With r2SCAN on HSE06 geometries, we obtain for a boron atom occupying an aluminum lattice site neighboring a carbon atom occupying a nitrogen lattice site in w-aluminium nitride (charge +2, spin 1/2, about Cs symmetry, nucleus: N with 1 C at 1.53 Å and 3 Al at 1.88 to 2.02 Å, 1.53 Å from the atom with the most spin) (remark: in a test radical the isotropic part was over 25% off the all-electron value) an isotropic ¹⁴N hyperfine coupling a of 4.72 MHz and an axial ¹⁴N hyperfine coupling b (A∥ = a + 2b) of 4.09 MHz.
With PBEsol on HSE06 geometries, we obtain for an arsenic atom occupying a nitrogen lattice site neighboring a manganese atom occupying a gallium lattice site in wurtzite gallium mononitride (charge 0, spin 2, about C3v symmetry, nucleus: N with 3 Ga at 1.92 to 1.93 Å and 1 Mn at 1.99 Å, 1.99 Å from the atom with the most spin, mean of 3 alike) an isotropic ¹⁴N hyperfine coupling a of 0.62 MHz, an axial ¹⁴N hyperfine coupling b (A∥ = a + 2b) of -0.23 MHz, a quadrupole coupling eQVzz/h of ¹⁴N of -1.07 MHz and a net spin on the atom (in its Voronoi cell) of 0.087 electrons.